DFT (r2SCAN) gives cubic La4Pd12Zn in No. 229 a reflectance trough wavelength of 700 nm and a dip reflectance of 44 %. DFT (r2SCAN) gives tetragonal BaPa4O10 in No. 139 an intraband plasma frequency of 1.19 eV, a root-mean-square Fermi velocity of 1.63 ×10⁵ m/s, a resistivity–mean free path product (ρλ) of 60.0 ×10⁻¹⁶ Ω m², a minimum plasma frequency of 0.34 eV, a largest principal plasma frequency of 1.44 eV and a ρ × λ (best axis) of 41.4 ×10⁻¹⁶ Ω m². DFT (r2SCAN) gives trigonal Ti3Fe8Al in No. 156 an intraband plasma frequency of 2.70 eV, a root-mean-square Fermi velocity of 2.58 ×10⁵ m/s, a resistivity–mean free path product (ρλ) of 18.7 ×10⁻¹⁶ Ω m², a minimum plasma frequency of 2.60 eV, a largest principal plasma frequency of 2.89 eV and a ρ × λ (best axis) of 15.7 ×10⁻¹⁶ Ω m². DFT (r2SCAN) predicts that rhombohedral LaAgO3 in No. 167 has an intraband plasma frequency of 2.24 eV, a root-mean-square Fermi velocity of 3.93 ×10⁵ m/s, a resistivity–mean free path product (ρλ) of 42.5 ×10⁻¹⁶ Ω m², a minimum plasma frequency of 1.98 eV, a largest principal plasma frequency of 2.36 eV and a ρ × λ (best axis) of 39.6 ×10⁻¹⁶ Ω m². DFT (r2SCAN) gives orthorhombic V6Mo5Rh in No. 71 a D(EF) of 0.54 per eV per atom. r2SCAN+U shifted to the HSE06 gap gives triclinic MgMn2(PO4)2F2 in No. 1 a direct absorption onset at α = 1 μm⁻¹ of 3.26 eV, a computed onset–gap separation (E_onset − E_gap) of 0.05 eV, a direct absorption onset at α = 10 μm⁻¹ of 3.48 eV, an α_direct at λ = 589 nm of 0.00 per μm and an ideal solar cell efficiency η (thickness L = 0.5 μm, direct absorption) of 2.4 %. DFT (r2SCAN) gives Na3Mn2TiSe6 in C2/m a D(EF) of 0.31 per eV per atom. r2SCAN+rVV10 gives ZnIn2SeS3 in P2/m an average partial charge on zinc by Bader partitioning of 0.87 e, an average partial charge on indium by Bader partitioning of 1.37 e, an average partial charge on selenium by Bader partitioning of -0.76 e and an average partial charge on sulfur by Bader partitioning of -0.95 e. DFT (r2SCAN) gives monoclinic SrCuAlS3 in No. 11 an absolute value of eQV_zz/h at the copper nucleus of 6.35 MHz, a highest nuclear quadrupole resonance frequency of copper of 3.52 MHz, a main component Vzz of the EFG tensor at Al of -1.63 ×10²¹ V/m², an Al-site field-gradient asymmetry parameter of 0.29, an absolute value of eQV_zz/h at the aluminum nucleus of 5.79 MHz and a highest nuclear quadrupole resonance frequency of aluminum of 1.71 MHz. DFT (r2SCAN) predicts that orthorhombic Zr2CuAg in No. 51 has an average imaginary part of the interband relative permittivity (800–2500 nm) of 18. r2SCAN+rVV10 predicts that monoclinic K2MgU2Se6 in No. 12 has a computed energy gap including spin-orbit interaction of 0.06 eV. DFT (r2SCAN) gives NbMoRh6 in P4/mmm a ΔHf of -0.4 eV/atom. DFT (r2SCAN) predicts that Sc3MgZr4 in P-1 has a ρλ along the worst axis of 30.3 ×10⁻¹⁶ Ω m². r2SCAN+rVV10 predicts that Cs2LiGeBr5 in Cmc21 has a ΔHf of -1.5 eV/atom. DFT (r2SCAN) predicts that monoclinic Ba2CaAmO6 in No. 14 has a me* of 20.00 mₑ. DFT (r2SCAN) gives Sc4Pd3Zn2 in C2/m a width of the photon-energy range with hyperbolic dispersion of 0.00 eV and an average imaginary part of the interband relative permittivity (800–2500 nm) of 31.